Formula, System, Functional, Result
"layered hexagonal AlN alloyed with Ga (66.7% of the cation sublattice), flat layers imposed", "zero stress, one Ga₃₂Al₁₆N₄₈ special quasirandom structure (SQS)", r2SCAN+rVV10, average volume per cation 21.25 Å³; lattice constant ratio (c/a) 1.370
polar orthorhombic (Pca21) Hf0.5Zr0.5O2 with N on 1.56% of the anion sites and F on 1.56% of the anion sites, "stress-free, one quasi-random Hf16Zr16O62NF cell", r2SCAN+rVV10, average volume per cation 33.58 Å³; mean polar displacement of the anions from their fluorite sites 0.285 Å
"wurtzite AlN doped with Si (6.25% of cation sites), charge-compensated by cation vacancies (2.08% of cation sites)", "(0001) thin film under +1% biaxial strain, one quasirandom Al₄₄Si₃N₄₈ supercell", r2SCAN+rVV10, average volume per cation 20.89 Å³; lattice constant ratio (c/a) 1.580; average internal parameter u 0.3843; average biaxial film stress σ_f (compressive negative) 4.6 GPa
"Hf₀.₅Zr₀.₅O₂ with the monoclinic P21/c structure, Sr acceptors on 3.12% of the cation sublattice, O-site vacancies (1.56%) providing charge compensation", "epitaxial constraint: polar phase (001), biaxial strain +2%, orientation of lowest energy for this phase, 1 SQS, Zr₁₆Hf₁₅SrO₆₃", r2SCAN+rVV10, average volume per cation 35.07 Å³; average biaxial film stress σ_f (compressive negative) -0.3 GPa